First-principles data

[ωB97M-V/SMD//B3LYP-D4] aqueous cleavage of the Si-Sb bond of SiF3-SbH2 (a cluster model of antimony-doped silicon) by HF, 3 further explicit waters, etchant at 1 mol/L, associative path (remark: this method missed its lab check): Gibbs energy change ΔG for forming the prereaction complex from the separated reactants at 25 °C = 32.2 kJ mol⁻¹, ΔG‡(TS1) vs. separated reactants (Si–F formation + H transfer, 25 °C) = 35.4 kJ mol⁻¹, Gibbs energy change from the separated reactants to the first intermediate (adduct) at 25 °C = 10.3 kJ mol⁻¹, ΔG‡(TS2) with respect to the separated reactants for Si–O bond formation at 25 °C = 48.9 kJ mol⁻¹, Gibbs free energy of the second intermediate (adduct) relative to the separated reactants at 25 °C = 39.2 kJ mol⁻¹, Gibbs free energy of the third transition state (Si–Sb cleavage with 2 H transfers) relative to the separated reactants at 25 °C = 63.4 kJ mol⁻¹
[r²SCAN-D4/SMD//B3LYP-D4] aqueous cleavage of the Si-N bond of SiCl(OH)2-NHSiH3 (a cluster model of nitride with leftover Cl) by H2PO4⁻, 3 further explicit waters, etchant at 1 mol/L, associative path (remark: this method missed its lab check): Gibbs energy change ΔG for forming the prereaction complex from the separated reactants at 25 °C = 1.5 kJ mol⁻¹, first transition-state free energy referenced to the reactants at infinite separation (silicon–oxygen bond formation, 25 °C) = 15.2 kJ mol⁻¹, Gibbs energy change from the separated reactants to the first intermediate (adduct) at 25 °C = 0.5 kJ mol⁻¹, ΔG of TS2 vs. separated reactants (H transfer, 25 °C) = 17.1 kJ mol⁻¹, Gibbs free energy of the second intermediate (adduct) relative to the separated reactants at 25 °C = -12.9 kJ mol⁻¹, G(TS3, Si-N breaking) − ΣG(isolated reactants) at 25 °C = 4.2 kJ mol⁻¹
[r²SCAN-D4/SMD//B3LYP-D4] aqueous reaction of water with the SiCN model cluster SiF3-N(CH3)SiH3 that breaks the Si–N bond, 3 further explicit waters, in pure water, associative path (remark: this method missed its lab check): Gibbs energy change ΔG for forming the prereaction complex from the separated reactants at 25 °C = 21.9 kJ mol⁻¹, first transition-state free energy referenced to the reactants at infinite separation (silicon–oxygen bond formation, 25 °C) = 37.2 kJ mol⁻¹, Gibbs energy change from the separated reactants to the first intermediate (adduct) at 25 °C = 6.5 kJ mol⁻¹, ΔG of TS2 vs. separated reactants (H transfer, 25 °C) = 36.9 kJ mol⁻¹, Gibbs free energy of the second intermediate (adduct) relative to the separated reactants at 25 °C = -27.2 kJ mol⁻¹, ΔG of the product complex vs. separated reactants (25 °C) = -67.4 kJ mol⁻¹
[LC-ωPBE-D3(BJ)/SMD//B3LYP-D4] the aqueous cleavage of the Si-N bond of SiCl(OH)2-NHSiH3 (a cluster model of nitride with leftover Cl) by HF with H3PO4, 3 further explicit waters, etchant at 1 mol/L, its parts already together, associative path (remark: this method missed its lab check): Gibbs energy change ΔG for forming the prereaction complex from the separated reactants at 25 °C = 14.6 kJ mol⁻¹, Gibbs energy change from the separated reactants to the first intermediate (adduct) at 25 °C = 46.3 kJ mol⁻¹, Gibbs free energy of the second intermediate (adduct) relative to the separated reactants at 25 °C = 13.2 kJ mol⁻¹, TS3 free energy relative to infinitely separated reactants (Si–F bond-forming step with 2 H transfers, T = 25 °C) = 45.3 kJ mol⁻¹, Gibbs energy of the third reaction intermediate (adduct) minus the summed Gibbs energies of the individual reactants at 25 °C = -17.3 kJ mol⁻¹, ΔG(isolated reactants → Si–O cleavage TS4) at 25 °C = 27.8 kJ mol⁻¹
[ωB97M-V/SMD//B3LYP-D4] aqueous cleavage of the Ge-O bond of Ge(GeH3)2(OH)-OGeH3 (a cluster model of germanium's native oxide) by H2O2 (keeping its O-O bond), 3 further explicit waters, etchant at 1 mol/L, associative path (remark: this method missed its lab check): Gibbs energy change ΔG for forming the prereaction complex from the separated reactants at 25 °C = 15.8 kJ mol⁻¹, Gibbs energy change from the separated reactants to the first intermediate (adduct) at 25 °C = 89.3 kJ mol⁻¹, Gibbs free energy of the second intermediate (adduct) relative to the separated reactants at 25 °C = 81.2 kJ mol⁻¹, Gibbs free energy of the third transition state (Ge–O cleavage with 2 H transfers) relative to the separated reactants at 25 °C = 90.5 kJ mol⁻¹, ΔG of the product complex vs. separated reactants (25 °C) = 22.0 kJ mol⁻¹
[DLPNO-CCSD(T)/CBS//B3LYP-D4 plus ωB97M-V/SMD solvation] cleavage of the Si–O bond in Si(CH3)(OH)2-OSiH3, a molecular model of low-k organosilicate glass, by aqueous HF, 2 further explicit waters, etchant at 1 mol/L, associative path (remark: this method missed its lab check): Gibbs energy change ΔG for forming the prereaction complex from the separated reactants at 25 °C = 25.8 kJ mol⁻¹, free energy of TS1 with respect to the isolated reactants at 25 °C (Si–F formation with 2 H transfers) = 79.6 kJ mol⁻¹, Gibbs energy change from the separated reactants to the first intermediate (adduct) at 25 °C = 75.3 kJ mol⁻¹, ΔG(TS2, 2 H transfers) vs. separated reactants at 25 °C = 78.0 kJ mol⁻¹, Gibbs free energy of the second intermediate (adduct) relative to the separated reactants at 25 °C = 49.9 kJ mol⁻¹, ΔG of the product complex vs. separated reactants (25 °C) = 12.0 kJ mol⁻¹
[ωB97M-V/SMD//B3LYP-D4] hafnium silicate model compound SiF3-OHf(OH)3 undergoing Si–O cleavage by HF2⁻ in aqueous medium, 3 further explicit waters, etchant at 1 mol/L, associative path (remark: this method missed its lab check; includes the metal's uptake of water; the metal may hold too few waters; forms with a further bridge, which can be much lower, were left out): Gibbs energy change ΔG for forming the prereaction complex from the separated reactants at 25 °C = -49.8 kJ mol⁻¹, first transition-state free energy referenced to the reactants at infinite separation (silicon–fluorine bond formation, 25 °C) = -42.5 kJ mol⁻¹, Gibbs energy change from the separated reactants to the first intermediate (adduct) at 25 °C = -76.1 kJ mol⁻¹, Gibbs free energy ΔG at 25 °C of the second transition state, in which the Si–F bond forms and hydrogen is transferred, referenced to infinitely separated reactants = -35.4 kJ mol⁻¹, Gibbs free energy of the second intermediate (adduct) relative to the separated reactants at 25 °C = -73.5 kJ mol⁻¹, Gibbs free energy change at 25 °C from the separated reactants to the third transition state (2 H transfers) = -45.9 kJ mol⁻¹
[PBE0-D3(BJ)/SMD//B3LYP-D4] aqueous-phase reaction Si(GeH3)3-OH + OH⁻ breaking the Si-O bond (cluster model of SiGe), 3 further explicit waters, etchant at 1 mol/L, associative path (remark: this method missed its lab check): Gibbs energy change ΔG for forming the prereaction complex from the separated reactants at 25 °C = -18.0 kJ mol⁻¹, ΔG‡(TS1) vs. separated reactants (Si–O formation + H transfer, 25 °C) = 39.1 kJ mol⁻¹, G(adduct intermediate) − G(separated reactants) at 25 °C = 11.1 kJ mol⁻¹, ΔG‡ of the second TS (Si–O scission with H transfer, 25 °C) measured from the separated reactants = 44.1 kJ mol⁻¹, ΔG of the product complex vs. separated reactants (25 °C) = -17.6 kJ mol⁻¹
[ωB97M-V/C-PCM//B3LYP-D4] H3PO4-mediated hydrolytic scission of the Si–O bond in aqueous SiF3-OAl(OH)2(H2O) (a molecular model of aluminum silicate), 3 further explicit waters, etchant at 1 mol/L, associative path (remark: this method missed its lab check; includes the metal's uptake of water; the metal may hold too few waters; forms with a further bridge, which can be much lower, were left out): Gibbs energy change ΔG for forming the prereaction complex from the separated reactants at 25 °C = -29.8 kJ mol⁻¹, ΔG‡(TS1) vs. separated reactants (Si–O formation + H transfer, 25 °C) = -16.7 kJ mol⁻¹, Gibbs energy change from the separated reactants to the first intermediate (adduct) at 25 °C = -27.4 kJ mol⁻¹, Gibbs free energy ΔG at 25 °C of the second transition state, in which the Si–O bond forms and hydrogen is transferred, referenced to infinitely separated reactants = 26.5 kJ mol⁻¹, Gibbs free energy of the second intermediate (adduct) relative to the separated reactants at 25 °C = -24.8 kJ mol⁻¹, Gibbs energy of the third reaction intermediate (adduct) minus the summed Gibbs energies of the individual reactants at 25 °C = -15.0 kJ mol⁻¹
[DLPNO-CCSD(T)/CBS//B3LYP-D4 plus ωB97M-V/SMD solvation] SiF3-N(SiH3)2 + H3PO4 reaction in water (Si–N bond breaking, silicon nitride cluster model), no further explicit waters, etchant at 1 mol/L, associative path (remark: this method missed its lab check): Gibbs energy change ΔG for forming the prereaction complex from the separated reactants at 25 °C = 33.1 kJ mol⁻¹, first transition-state free energy referenced to the reactants at infinite separation (silicon–oxygen bond formation, 25 °C) = 38.7 kJ mol⁻¹, Gibbs energy change from the separated reactants to the first intermediate (adduct) at 25 °C = 32.0 kJ mol⁻¹, ΔG of TS2 vs. separated reactants (H transfer, 25 °C) = 54.0 kJ mol⁻¹, Gibbs free energy of the second intermediate (adduct) relative to the separated reactants at 25 °C = 20.2 kJ mol⁻¹, G(TS3, Si-N breaking) − ΣG(isolated reactants) at 25 °C = 32.2 kJ mol⁻¹
[DLPNO-CCSD(T)/CBS//B3LYP-D4 plus ωB97M-V/SMD solvation] the aqueous cleavage of the Si-C bond of SiF3-CH=CH2 (a cluster model of a low-k film, as made or after a plasma) by HF2⁻, 3 further explicit waters, etchant at 1 mol/L, associative path (remark: this method missed its lab check): Gibbs energy change ΔG for forming the prereaction complex from the separated reactants at 25 °C = 28.3 kJ mol⁻¹, Gibbs energy change from the separated reactants to the first intermediate (adduct) at 25 °C = -4.4 kJ mol⁻¹, Gibbs free energy ΔG at 25 °C of the second transition state, in which the Si–F bond forms and hydrogen is transferred, referenced to infinitely separated reactants = 28.9 kJ mol⁻¹, Gibbs free energy of the second intermediate (adduct) relative to the separated reactants at 25 °C = 22.0 kJ mol⁻¹, free energy of transition state 3 relative to the isolated reactants, Si-C rupture and H transfer, 25 °C = 89.6 kJ mol⁻¹, ΔG of the product complex vs. separated reactants (25 °C) = -131.7 kJ mol⁻¹
[ωB97M-V/SMD//B3LYP-D4] aqueous cleavage of the Si-Si bond of SiF3-SiH2PH2 (a cluster model of phosphorus-doped silicon) by HF, 3 further explicit waters, etchant at 1 mol/L, associative path (remark: this method missed its lab check): Gibbs energy change ΔG for forming the prereaction complex from the separated reactants at 25 °C = 29.0 kJ mol⁻¹, Gibbs energy of the first transition state relative to the separated reactants (Si-F forms, Si-O forms and H transfer, 25 °C) = 48.2 kJ/mol, G(adduct intermediate) − G(separated reactants) at 25 °C = 34.6 kJ mol⁻¹, ΔG‡ measured from the separated reactants at 25 °C (TS2: Si–Si scission and H transfer) = 104.8 kJ mol⁻¹, ΔG of the product complex vs. separated reactants (25 °C) = -97.5 kJ mol⁻¹